β-phase Si3N4 (0001) surface with areal densities of 6.0 NH2/nm² and 6.0 NH/nm², band of the bend of NH bonded to two Si (one mode per cell) at the reacting site after the step N-HfCl(NH2)2* + NH3 → N-Hf(NH2)3* + HCl (earlier: HfCl4 binds at N-H and loses Cl as HCl, then NH3 replaces the grafted group's Cl with NH2, releasing HCl (twice)), slab model with a cell area of 1.5 nm² | DFT-PBEsol (remark: such values missed their lab check in r2SCAN+rVV10; the product may have lower forms) | harmonic wavenumber 1208 cm-1
(101) face of alpha-cristobalite SiO2 carrying 4.9 hydroxyls per square nanometre as single silanols, N atom (in a molecule with no bond to the surface; bonded to 2 C and Si; accepting an H bond from O) of intact adsorbed SiH3(NMe2), 0.61 nm⁻² coverage | HSE06 ΔSCF on r²SCAN+rVV10 geometries (remark: its lab check passed, but had no case like this) | core-level N 1s binding energy (from the vacuum level of the adsorbate-free surface, calibrated to one measured line) 404.81 eV
N-for-O substitution in amorphous Ga-Zn oxide with 1 Ga to every 1 Zn | HSE06 (relaxed in HSE06) (remark: a learned potential made the glass; not checked against measurements, and a related check on crystals missed) | standard deviation over sites of the reaction energy of filling the O vacancy (from ½N2, charge 0 when empty and -1 when filled, Fermi level at the conduction band minimum) 0.58 eV | standard deviation over sites of the reaction energy of filling the O vacancy (from ½N2, charge +2 when empty and -1 when filled, Fermi level at the conduction band minimum) 0.81 eV
first intermediate in the aqueous hydrolysis of the Si-N bond of SiF3-N(SiH3)2 (a cluster model of silicon nitride), 1 further explicit water, in pure water, associative path; at this point: adduct | B3LYP-D4/C-PCM | Si-N distance (bond to the leaving group) 1.728 Å | Si-O distance (new bond) 1.755 Å | angle between the new bond and the bond to the leaving group 123 degrees
gallium nitride (GaN), P incorporated on the N sublattice next to Be in an interstitial position, charge +2, Cs symmetry, local vibrational mode: the 3rd highest of 6, mostly of atoms other than the defect's Be, in a phonon gap | HSE06 at r²SCAN's lattice (remark: its lab check passed, but had no case like this) | harmonic wavenumber 503 cm-1
the reaction Mo(CO)6* → Mo(CO)5* + CO* on Si-terminated tetragonal MoSi2(112) precovered with 4.8 I per nm², 1.65 nm² cell | RPBE//rev-vdW-DF2 | energy of the transition state relative to the gas-phase reactant 2.21 eV
h-boron nitride, Si incorporated on the B sublattice next to a N vacancy defect, at the measured lattice, charge -1, spin 1/2, about C2 symmetry, nucleus: Si with 2 N at 1.85 to 1.86 Å and 2 B at 1.96 to 1.97 Å, part of the defect and with the most spin | r²SCAN on HSE06 geometries | net spin on the atom (in its Voronoi cell) 0.374 electrons
clean m-ZrO2(-111), surface Zr atom (bonded to 7 O, and to S of the adsorbate; 1.5 Å below the adsorbate-free surface's top heavy atom) beside reacted MeSH (split into CH3S (on Zr) and H (on O)), 0.75 nm⁻² coverage | HSE06 ΔSCF on r²SCAN+rVV10 geometries (remark: its lab check passed, but had no case like this; its calibration, in a metal, may not carry over; other products may be lower; less sure for a transition metal in a compound) | core-level Zr 3d5/2 binding energy (from the vacuum level of the adsorbate-free surface, calibrated to one measured line) 186.79 eV
Cu2Al3 (No. 164), N at a vacancy of Cu near Cu on Al's site, on one Al 2d site | DFT-r2SCAN (remark: not checked against measurements) | formation energy relative to that of interstitial N next to a vacancy of Al, vacancy on the 2d Al site, in a hole beside the vacant site -1.21 eV
GeSe2 glass, reaction Ge-Se + NH3 → Ge-NH2 + H-Se of one molecule with one Ge-Se bond, single typical site: bond length 2.4 Å, Ge under attack with 4 Se neighbors, departing Se with 2 Ge neighbors and a bond angle of 101° | r²SCAN on r²SCAN+rVV10 geometries (remark: not checked against measurements; a learned potential made the glass) | energy of the molecule beside the bond before it reacts (relative to the free gas and the empty glass) 0.60 eV
hydroxylated monoclinic HfO2 (-111) with terminal and bridging OH densities of 2.3 and 2.3 nm⁻², after substitution of F for OH at 4.6 nm⁻², one impact of a neutral 50 eV Ar atom, normal incidence, aimed 0.1 Å from the highest Hf atom, on a line passing 1.88 Å from an F 0.6 Å above the top and 0.10 Å from an Hf 0.4 Å below the top, slab at 0 K, depths below the host's highest atom, negative above it | r²SCAN molecular dynamics (remark: the pseudopotentials make the closest collision's repulsion too high; one trajectory, not a mean) | depth of the projectile (at 0.8 fs) -4.02 Å | depth of the projectile (at 5 fs) -3.37 Å | depth of the projectile (at 9.2 fs) -2.72 Å | depth of the projectile (at 13.4 fs) -2.07 Å | depth of the projectile (at 17.7 fs) -1.43 Å | depth of the projectile (at 22.7 fs) -0.93 Å
amorphous HfAl2O5, one triplet O2 molecule, at one cell's lowest site, centred 1.35 Å from the nearest atom of the undisturbed glass, closest contact O to Al 2.11 Å | r²SCAN+rVV10 (remark: not checked against measurements; a learned potential made the glass; bonds of the glass change; the search can miss sites where the gas takes an electron or reacts) | solution energy (from the free gas, negative if bound) 1.35 eV | zero-point correction to the solution energy 0.06 eV